Computed values

Crystal, Space group, System, Method, Result, experiment
V₂C, R-3m, -, HSE06, formation enthalpy -0.51 eV/atom, V2C (phase not stated): formation enthalpy -147.28 kJ/mol (298 K)
Bi₅SbWO₁₂, P1, -, r2SCAN, one-third of the trace of the high-frequency dielectric tensor 5.862; long-wavelength index of refraction (isotropic average) 2.421, -
HgCdC₄N₄S₄, I-4, uniaxially strained by +3% along [100], LDA, "strain energy 1.181 meV/atom; uniaxial stress (+ tensile, − compressive) 0.752 GPa", -
La4Ga4O4Se3S5, Pm, -, r2SCAN, ε(0) 22.2, -